First-principles data

Formula; System; Functional; Remark; Result
orthorhombic Pca2_1 HfO2 with Gd and Ce on 6.25% and 3.12% of the cation sites and compensating V_O on 1.56% of the O sites; σ = 0, Hf29Gd2CeO63 SQS (one configuration), monodomain, direction 1 = longest axis, direction 3 = +P defined from the fluorite structure; LDA; not checked against measurements; "piezoelectric modulus d33 -2.7 pm/V; piezoelectric modulus d31 -0.4 pm/V; piezoelectric modulus d32 -2.4 pm/V; piezoelectric modulus d15 -0.6 pm/V; piezoelectric modulus d24 8.2 pm/V; film piezoelectric modulus d33,f under substrate clamping, along c -3.67 pm/V"
polar orthorhombic (Pca21) ZrO2 with Al on 6.25% of the cation sites, Ge on 3.12% of the cation sites and compensating vacancies on 1.56% of the O sites; stress-free, one quasi-random Zr29Al2GeO63 cell, single domain, axis 1 the long one and 3 along the polarization as counted from fluorite; HSE06; "not checked against measurements; the polar phase is strongly distorted"; "piezoelectric modulus d33 -1.1 pm/V; piezoelectric modulus d31 -3.7 pm/V; piezoelectric modulus d32 -3.1 pm/V; piezoelectric modulus d15 -5.9 pm/V; piezoelectric modulus d24 13.1 pm/V; film piezoelectric modulus d33,f under substrate clamping, along c -2.99 pm/V"
polar orthorhombic (Pca21) ZrO2 with Al on 12.5% of the cation sites and compensating vacancies on 3.12% of the O sites, with the dopants filling adjacent cation planes in turn, normal to the polar phase's b axis; stress-free Zr28Al4O62 cell, monodomain, 1 = long axis, 3 = polarization direction with fluorite as the nonpolar reference; r2SCAN; "not checked against measurements; the polar phase is strongly distorted"; "piezoelectric modulus d33 -1.2 pm/V; piezoelectric modulus d31 1.2 pm/V; piezoelectric modulus d32 -2.1 pm/V; piezoelectric modulus d15 -2.9 pm/V; piezoelectric modulus d24 21.1 pm/V; film piezoelectric modulus d33,f under substrate clamping, along c -1.56 pm/V"
wurtzite GaN with Zn on 4.17% of the cation sites and Ge on 4.17% of the cation sites; stress-free, one quasi-random Ga44Zn2Ge2N48 cell, single domain; r²SCAN+rVV10; this method missed its lab check; "piezoelectric modulus d33 2.7 pm/V; piezoelectric modulus d31 -1.4 pm/V; piezoelectric modulus d15 -3.2 pm/V; film piezoelectric modulus d33,f under substrate clamping, along c 1.96 pm/V"